{"compound": "cubic YF3", "space_group": "Pm-3m, no. 221", "method": "PBEsol", "highest Γ-point phonon frequency of the simulation cell [1/cm]": 589.6}
{"compound": "monoclinic MnCr3Al4B4", "space_group": "Cm, no. 8", "method": "PET-OMat-S (machine-learned potential)", "highest Γ-point phonon frequency of the simulation cell [1/cm]": 921.2, "energy relative to the composition-weighted average of MnAlB and CrAlB in their Cmmm forms [meV/atom]": -4.683}
{"compound": "cubic Ca2PdO4", "space_group": "Fd-3m, no. 227", "method": "MACE-MPA-0 (machine-learned potential)", "highest Γ-point phonon frequency of the simulation cell [1/cm]": 528.2}
{"compound": "orthorhombic CuAuSn8", "space_group": "C222, no. 21", "method": "PET-OMAD-S (machine-learned potential)", "highest Γ-point phonon frequency of the simulation cell [1/cm]": 154.2, "energy relative to the composition-weighted average of AuSn4 and CuSn4 in their Ccce forms [meV/atom]": -0.193}
{"compound": "monoclinic ordered CsUO3Br0.5Cl0.5", "space_group": "Pm, no. 6", "method": "r2SCAN", "highest Γ-point phonon frequency of the simulation cell [1/cm]": 840.5, "energy relative to the composition-weighted average of CsUO3Cl and CsUO3Br in their P21/m forms [meV/atom]": 0.918}
{"compound": "orthorhombic Sb4SiSe4S4", "space_group": "Imm2, no. 44", "method": "MACE-MPA-0 (machine-learned potential)", "remark": "doubtful: it relaxed to a cell whose proportions differ from the given one's by over 8%", "highest Γ-point phonon frequency of the simulation cell [1/cm]": 384.5, "energy relative to the composition-weighted average of Sb4SiSe8 and Sb4SiS8 in their F-43m forms [meV/atom]": 3.951}
{"compound": "tetragonal ordered Pt3Al0.75Ga0.25", "space_group": "P-42m, no. 111", "method": "MACE-MPA-0 (machine-learned potential)", "highest Γ-point phonon frequency of the simulation cell [1/cm]": 329.2, "energy relative to the composition-weighted average of Pt3Al and Pt3Ga in their I4/mcm forms [meV/atom]": 0.565}
{"compound": "orthorhombic Zr3VCo2", "space_group": "Fmm2, no. 42", "method": "PET-OMat-S (machine-learned potential)", "highest Γ-point phonon frequency of the simulation cell [1/cm]": 226.7}